Simulation summary

[r²SCAN+rVV10//rev-vdW-DF2] the reaction C2H4* → CH2CH* + H* on Mo/Si-terminated tetragonal MoSi2(110) (remark: the same calculation in rev-vdW-DF2 missed its lab check): activation barrier relative to the adsorbed reactant = 0.66 eV, transition-state level on the energy profile, with the gas-phase reactant as zero = -0.78 eV
[LAK on r²SCAN geometries] amorphous indium gallium oxide with an atomic In:Ga ratio of 3:1, O atom (bonded to 1 In and 2 Ga at 1.84 to 2.22 Å), defect-free, quenched sample 4 (remark: such values missed their lab check; a learned potential made the glass): ¹⁷O NMR quadrupolar coupling parameter C_Q = 5.17 MHz
[r²SCAN+rVV10] clean InN(10-10), reaction Si (adatom) + In (top layer) → Si (top layer) + In (adatom) (incorporation of an adatom), 1.61 nm² cell: Bader charge of the Si atom (as an adatom) = 1.16 e, Bader charge of the Si atom (in the top layer) = 2.93 e
[HSE06 on r²SCAN+rVV10 geometries] Gd- and Nb-codoped o-HfO2 (Pca2₁), Gd at 3.12% and Nb at 3.12% of the cation sublattice, stress-free, one quasi-random Hf30GdNbO64 cell, lowest unconstrained path found for polarization reversal in 32 formula units (remark: not checked against measurements): activation barrier for ferroelectric switching = 67.5 meV per formula unit
[r²SCAN+rVV10] acetylacetone (enol) adsorbed on bare Ti(0001), coverage 0.84 per nm², intact (remark: the slab's magnetism is unchecked; the slab's magnetism is probably much exaggerated; at best metastable, as a reacted form is lower in r2SCAN+rVV10; some Bader basins are ill defined): net Bader charge of the adsorbate = -2.44 e
[transition-state theory on rev-vdW-DF2//r²SCAN+rVV10] amorphous Si3N4 with 4.3 NH2 and 4.3 NH per nm², reaction HexSH → C6H13S* + H* (by S-H scission, opening one of the surface's Si-N bonds; HexSH = hexanethiol), 1.16 nm² cell, gas at 10 Pa (remark: this method missed its lab check on sticking probabilities; its edge-sharing tetrahedra may be unusually reactive; one patch of a glass that a learned potential made; the slab has a lower form; with estimated vibrations): log10 of the rate constant from the adsorbed state in s⁻¹ at 250 °C = 4.1
[ωB97M-V without VV10//ωB97X-D3(BJ)] gaseous SnMe3(OH), name: hydroxotrimethyltin (remark: not checked against measurements): mean static electronic polarizability ⟨α⟩ = 12.3 Å³
[r²SCAN] CuAu-I ordered GaInAs2 in P-4m2, As_Ga, In and Ga in alternate (001) planes (the real alloy is mostly random), charge 0 (remark: such values missed their lab check, which had only other elements; one k-point can split like atoms by about 0.3 eV): initial-state EB(defective) − EB(pristine) for In 3d, averaged over 2 atoms 4.1 Å from the defect center = 0.02 eV, initial-state EB(defective) − EB(pristine) for Ga 2p, averaged over 2 atoms 4.2 Å from the defect center = 0.04 eV, mean In 3d BE shift vs. defect-free bulk in the initial-state approximation (4 atoms 4.2 Å from the defect centre, lower-valued of 2 groups at this distance) = 0.01 eV, indium 3d initial-state chemical shift in binding energy, referenced to the perfect lattice and averaged over the 2 atoms in the higher-valued of 2 distinct sets lying 4.2 Å from the centre of the defect = 0.06 eV, initial-state EB(defective) − EB(pristine) for Ga 2p, averaged over 2 atoms 4.3 Å from the defect center = -0.12 eV